{"formula": "Cu2SiS3", "sg": "Cmc21, orthorhombic", "xc": "r2SCAN+rVV10", "total magnetic moment per atom [μB per atom]": 0.00}
{"formula": "HgGa2O2Se2", "sg": "P21, monoclinic", "xc": "r2SCAN", "total magnetic moment per atom [μB per atom]": 0.00}
{"formula": "TiAl2Si", "sg": "P4/nmm", "xc": "PBE", "total magnetic moment per atom [μB per atom]": 0.00}
{"formula": "Mg(NO3)2", "sg": "Pa-3, cubic", "xc": "PBE0", "total magnetic moment per atom [μB per atom]": 0.00}
{"formula": "HfTi2Mo2", "sg": "I4/mmm, tetragonal", "xc": "PBE", "total magnetic moment per atom [μB per atom]": 0.00}
{"formula": "BaLaScO4", "sg": "Aem2, orthorhombic", "xc": "PBE", "total magnetic moment per atom [μB per atom]": 0.00}
{"formula": "Re4CoOs3", "sg": "Amm2, orthorhombic", "xc": "r2SCAN", "total magnetic moment per atom [μB per atom]": 0.00}
{"formula": "KNbWO6", "sg": "P41", "xc": "r2SCAN", "total magnetic moment per atom [μB per atom]": 0.00}
{"formula": "Cs3BiSb6", "sg": "R3c, rhombohedral", "xc": "r2SCAN+rVV10", "total magnetic moment per atom [μB per atom]": 0.00}
{"formula": "Zr3ON3Br", "sg": "Cmcm, orthorhombic", "xc": "r2SCAN+rVV10", "total magnetic moment per atom [μB per atom]": 0.00}
{"formula": "orthorhombic perovskite YCoO3", "xc": "r2SCAN+U", "total magnetic moment per atom [μB per atom]": 0.00}
{"formula": "KZn2Si2", "sg": "I4/mmm, tetragonal", "xc": "PBE", "total magnetic moment per atom [μB per atom]": 0.00}